Calculations on Fe2MoO6 in C2/c with r2SCAN+U yield a calculated E_g^dir of 2.15 eV.
With r2SCAN, we obtain for VO2F in P1 a calculated electronic band gap of 2.11 eV.
Calculations on Zn3InSi in Amm2 (spin-paired calculation) with r2SCAN yield an average volume per atom of 18.1 A^3/atom.
With GW (G₀W₀@r2SCAN), we obtain for K5Ti2F13 in Cm a calculated electronic band gap of 7.98 eV.
With r2SCAN, we obtain for V4CP2 in P-62m a theoretical density of 5.63 g/cc, an E_hull (compound itself excluded from the hull) of -5 meV atom⁻¹, a cohesion energy of 5.58 eV/atom and a total DOS at the Fermi energy of 0.71 per eV per atom.
Calculations on NH4CrCl3 in Cc with HSE06+D3 yield an enthalpy of formation of -1.00 eV/atom.
With r2SCAN, we obtain for BaWF8 in P4/nmm an average volume per atom of 13.0 A^3/atom.
Calculations on Nb2VO7 in C2 with r2SCAN+U+rVV10 yield a theoretical density of 4.40 g/cc and an E_hull (compound itself excluded from the hull) of 28 meV atom⁻¹.